Simulation summary

| Compound | Case | Method | Remark | Result |
|---|---|---|---|---|
| monoclinic (P21/c) ZrO2 with Y on 6.25% of the cation sites, Gd on 6.25% of the cation sites and compensating vacancies on 3.12% of the O sites | stress-free, one quasi-random Zr28Y2Gd2O62 cell | r²SCAN+rVV10 | - | density 5.857 g/cm³; effective polar phonon frequency 336 cm-1 |
| gaseous GeCl(py) | name: chloro(pyridine)germanium | ωB97M-V//ωB97X-D3(BJ) | not checked against measurements; spin-contaminated | adiabatic electron affinity 0.89 eV |
| amorphous Si3N4 with 4.3 NH2 and 4.3 NH per 100 Å² of surface | reaction N-H* + Ru(EtCp)2 → N-Ru(EtCp)* + EtCpH (Ru(EtCp)2 = bis(ethylcyclopentadienyl)ruthenium), 1.16 nm² cell, gas at 10 Pa | transition-state theory on optB88-vdW//r²SCAN+rVV10 | r2SCAN+rVV10 missed its lab check on sticking probabilities; a higher saddle may lie on the way; a lower path may exist; its edge-sharing tetrahedra may be unusually reactive; one patch of a glass that a learned potential made; the slab has a lower form | log10 of the reverse rate constant in s⁻¹ (250 °C) 9.0; log10 of the reaction probability per collision (250 °C) -17.5 |
| bare Mo(110) | reaction Hf(NMe2)4 → Hf(NMe2)3* + NMe2* (Hf(NMe2)4 = tetrakis(dimethylamido)hafnium), 1.12 nm² cell | RPBE//r²SCAN+rVV10 | not checked against measurements | reaction energy (from the separated reactants to the adsorbed products) -0.17 eV |
| the gas-phase dissociation CF2Br2 → CFBr2 + F | - | r²SCAN-D4//ωB97X-D3(BJ) | not checked against measurements | bond dissociation energy at 0 K 4.71 eV |
| densified vitreous SiO2 | one CO2 molecule, at one cell's lowest site, centred 2.66 Å from the nearest atom of the undisturbed glass, closest contact C to O 2.73 Å | PBE0-D3(BJ) on r²SCAN+rVV10 geometries | not checked against measurements; the glass is a bond-switching model | solution energy (from the free gas, negative if bound) -0.18 eV |
| zinc blende AlN with Ga on 83.3% of the cation sites | stress-free, one quasi-random Ga40Al8N48 cell | HSE06 on r²SCAN+rVV10 geometries | not checked against measurements | highest filled level relative to the wurtzite phase's (aligned at the anions) 0.01 eV; lowest empty level relative to the wurtzite phase's (aligned at the anions) -0.19 eV |
| amorphous In-Ga-Zn oxide (In:Ga:Zn = 3:1:2) | O atom (neighbours In at 2.08 Å (which has 6 O), In at 2.08 Å (5 O), In at 2.21 Å (6 O)), defect-free, quenched sample 3, rearranged to a lower form, 1 eV broadening, energy scale calibrated to ZnO's measured peak | r²SCAN with half a core hole | such values missed their lab check; a learned potential made the glass | onset of the O K-edge absorption (where the cross-section reaches 0.25 Mb) 530.84 eV; centroid of the O K-edge absorption (over 528 to 548 eV) 538.36 eV; peak energy of the O K-edge absorption (1st of 4 peaks) 532.8 eV; peak energy of the O K-edge absorption (2nd of 4 peaks) 535.0 eV; peak energy of the O K-edge absorption (3rd of 4 peaks) 538.0 eV; peak energy of the O K-edge absorption (4th of 4 peaks) 540.1 eV |
| CH3C-covered Si/Ti-terminated Ti5Si3(0001) | 1.44 nm² cell | r²SCAN+rVV10//rev-vdW-DF2 | not checked against measurements; at best metastable in rev-vdW-DF2; a forced packing, past saturation; run without spin, with rev-vdW-DF2's change with spin added; the program warned about an electronic state | mean formation energy per adsorbate (9.7 per nm², against CH4(g) and H2(g)) 2.19 eV |
| amorphous indium gallium zinc oxide with an atomic ratio of In:Ga:Zn = 4:1:1 | Ga atom (bonded to 4 O; 3.26 Å from the defect) at interstitial H (charge +1; as a hydroxyl; nearest metals In at 2.4 Å, In at 2.6 Å, In at 2.7 Å, Zn at 2.7 Å and In at 3.1 Å) | HSE06 on r²SCAN geometries | such values missed their lab check; a learned potential made the glass | quadrupole coupling C_Q of ⁷¹Ga 30.0 MHz |
| N dangling bond (backed by two Si) with added H near the interface of SiO2 on Si3N4 | 2.9 Å into the amorphous Si3N4 from interface 2 | r²SCAN | one site in one model; shallow levels aren't counted; a lower structure may be missing | stable charge across the gap of amorphous Si3N4 0.00 e |
| mitrofanovite Pt3Te4 | r2SCAN structure | r²SCAN + spin-orbit coupling | without dispersion, so weakly bound layers or chains may lie too far apart | product ρλ of resistivity and mean free path (constant mean free path, along a) 17.3 ×10⁻¹⁶ Ω m²; product ρλ of resistivity and mean free path (constant mean free path, along c) 58.7 ×10⁻¹⁶ Ω m²; product ρλ of resistivity and mean free path (constant mean free path, from the conductivity's mean over directions) 22.6 ×10⁻¹⁶ Ω m² |
| bare TiN(100) | tetrakis(dimethylamido)molybdenum adsorbed on a full inhibitor layer of butanethiol (bound by BuSH → C4H9S* + ½ H2; 5.6 per nm²), less one molecule per cell,, 1.78 nm² cell, gas at 10 Pa | transition-state theory on r²SCAN+rVV10 | not checked against measurements; its electronic state is in doubt; the reference layer relaxed to a lower form; with estimated vibrations | log10 of the equilibrium fractional coverage by the intact molecule, ignoring reactions (250 °C) -9.1 |
| rs-Al0.67Sc0.33N doped with 18.8 cat.% Be and compensated by V_N on 6.25% of the N sites | stress-free, one quasi-random Al23Sc16Be9N45 cell | r²SCAN | not checked against measurements | lattice constant a 4.234 Å |
| CHNH2 adsorbed on Si-terminated C54-TiSi2(111) | - | rev-vdW-DF2 | - | net Bader charge on the adsorbate -0.94 e; work function change on adsorption (one adsorbate per 1.36 nm²) -0.47 eV; highest harmonic wavenumber of the adsorbate 3439 cm-1 |
| InGaZnO4 in the amorphous phase | nearest metal to an H on metal at an O vacancy holding two H (charge 0) | LAK on r²SCAN geometries | such values missed their lab check; a learned potential made the glass; some sites aren't minima in HSE06; some sites include a lasting rearrangement of the glass | size of the quadrupole coupling C_Q of ⁶⁷Zn (mean over 14 sites where that is Zn) 18.4 MHz; size of the quadrupole coupling C_Q of ⁶⁷Zn (lowest of 14 sites where that is Zn) 11.3 MHz; size of the quadrupole coupling C_Q of ⁶⁷Zn (highest of 14 sites where that is Zn) 34.7 MHz; scatter (1σ) of the size of the quadrupole coupling C_Q of ⁶⁷Zn (over 14 sites where that is Zn) 7.0 MHz; size of the quadrupole coupling C_Q of ⁶⁷Zn (mean over the 8 sites where it's bonded to 3 O and 1 H) 19.3 MHz; size of the quadrupole coupling C_Q of ⁶⁷Zn (mean over the 3 sites where it's bonded to 4 O and 1 H) 14.3 MHz |